{"compound": "fluorinated rutile SnO2(110), with 9.3 F per nm²", "system": "reaction Sn(tfac)* + F* + Htfac(g) → Sn(tfac)2* + HF(g) (tfac = trifluoroacetylacetonate) at a top Sn atom (originally bonded to 5 O and 1 F), 1.29 nm² cell", "method": "r2SCAN+rVV10", "remark": "not checked against measurements; a state may be metastable; sensitive to the slab's thickness", "reaction energy of the ligand's uptake [eV]": 1.94}
{"compound": "α-cristobalite SiO2(101) with 2.4 OSiMe3 and 2.4 OH per nm²", "system": "C atom (in a molecule with no bond to the surface; bonded to 3 H and C; one of 4 alike) of intact adsorbed Hf(NEtMe)4, coverage 0.61 per nm²", "method": "HSE06 ΔSCF on r2SCAN+rVV10 geometries", "remark": "not checked against measurements; one of several forms of this termination", "core-level C 1s binding-energy shift (relative to C bonded to 3 H and C in gaseous Hf(NEtMe)4) [eV]": -0.79}
{"compound": "reaction RuCl4* + Zn* → RuCl3* + ZnCl* on Ru(0001) precovered with 15.7 Zn per nm²", "system": "1.02 nm² cell", "method": "RPBE//rev-vdW-DF2", "remark": "the path's real top is probably higher; the clean surface's value is doubtful; the barrier may be too low, as DFT didn't follow the whole path; only an estimate, as no saddle converged; the top lies below the separated reactants or products", "energy of the transition state less that on the clean surface, both relative to the gas [eV]": 2.53}
{"compound": "β-gallia", "system": "O-site C adjacent to Ga-site Be, in its lowest form at each charge", "method": "DFT-HSE06", "remark": "the pair may not be bound; not checked against measurements", "relaxation volume (charge -1, Fermi level at the valence band top) [Å³]": -1.0, "relaxation volume (charge -1, Fermi level at the conduction band bottom) [Å³]": -8.4, "slope of the formation energy with tensile biaxial strain in the (001) plane (charge -1, Fermi level at the valence band top) [meV/%]": -151, "slope of the formation energy with tensile strain under uniaxial stress along [100] (charge -1, Fermi level at the valence band top) [meV/%]": -79}